Calculated properties

Within r²SCAN, Cl-doped InP (F-43m, 6.1×10²⁰ cm⁻³, 3.12% of P sites substituted) (periodic array of neutral dopants, at the undoped r2SCAN+rVV10 lattice, site symmetry m, no spin-orbit coupling) (remark: not checked against measurements; the host is distorted throughout the cell) is found to have a doping shift ΔE_v of the lowest-energy component of the split VB edge of -0.296 eV, a spectral weight carried by the lowest component of the split valence band maximum of 8 %, a doping-induced shift of the second-lowest VBM-derived level of -0.087 eV, a spectral weight (SW) of the second lowest of the levels split from the top of the valence band of 59 %, a shift of the third-lowest valence-band-edge sublevel upon doping of 0.110 eV and a weight of the third-lowest level split from the VBM of 23 %.

As-doped CdTe (F-43m, 2.3×10²⁰ cm⁻³, 1.56% of Te sites substituted) (periodically arranged neutral impurities, cell dimensions from r2SCAN+rVV10 for the undoped crystal, no spin-orbit interaction) was studied in LAK on r2SCAN geometries (remark: not checked against measurements), where its doping shift ΔE_v of the lowest-energy component of the split VB edge equals -0.250 eV, its spectral weight carried by the lowest component of the split valence band maximum equals 9 %, its doping-induced shift of the second-lowest VBM-derived level equals 0.055 eV and its spectral weight (SW) of the second lowest of the levels split from the top of the valence band equals 91 %.

7.6×10²⁰ cm⁻³ Tl-doped SiC (polytype 3C, F-43m, Si-site dopant fraction 1.56%) (periodic charge-neutral doping, pristine r2SCAN lattice constants, SOC not included) was studied in LAK on r2SCAN geometries (remark: not checked against measurements; the valence band edge is ill-defined), where its doping-induced valence-band-edge shift ΔE_v for the lowest split component (majority spin) equals -0.173 eV, its share of the majority-spin VBM spectral weight carried by the lowest split level equals 56 %, its change in energy with doping of the next-to-lowest level split from the top of the valence band, for majority spin equals 0.236 eV and its spectral weight of the next-to-lowest majority-spin level formed by the splitting of the top of the valence band equals 41 %.

InAs (F-43m) with Cl on 6.25% of the As sites (1.1×10²¹ cm⁻³) (periodic array of neutral dopants, at the undoped r2SCAN+rVV10 lattice, site symmetry mm2, no spin-orbit coupling) was studied in r²SCAN (remark: not checked against measurements; the host is distorted throughout the cell), where its doping shift ΔE_v of the lowest-energy component of the split VB edge equals -0.211 eV, its spectral weight carried by the lowest component of the split valence band maximum equals 51 %, its doping-induced shift of the second-lowest VBM-derived level equals 0.010 eV and its spectral weight (SW) of the second lowest of the levels split from the top of the valence band equals 27 %.

Within HSE06 on r2SCAN geometries, Mn-doped Si3Ge (P-4m2, 6.25% of Ge sites substituted, 7.5×10²⁰ cm⁻³) (long-range-ordered alloy, regularly spaced neutral dopants, constrained to the pristine r2SCAN cell, no SO coupling) (remark: not checked against measurements; its carriers are neither clearly free nor bound; the valence band edge is ill-defined) is found to have a doping-induced valence-band-edge shift ΔE_v for the lowest split component (majority spin) of -0.402 eV, a share of the majority-spin VBM spectral weight carried by the lowest split level of 52 %, a change in energy with doping of the next-to-lowest level split from the top of the valence band, for majority spin of 0.820 eV and a spectral weight of the next-to-lowest majority-spin level formed by the splitting of the top of the valence band of 44 %.